Cd2BiSbI4 [R3m, No. 160] / r²SCAN+rVV10 / cell volume per atom 36.4 A^3/atom
NbTi4N4 [P3m1, No. 156] / r²SCAN with the coupling to phonons / γ (r2SCAN, with SOC correction if any) 14.92 mJ/(mol K²)
Rb10Pt9S14 [P63/mmc] / r²SCAN / theoretical E_g (direct) 1.15 eV
AlMgBiS4 [P4/nnc, No. 126] / r²SCAN / theoretical E_g (direct) 1.35 eV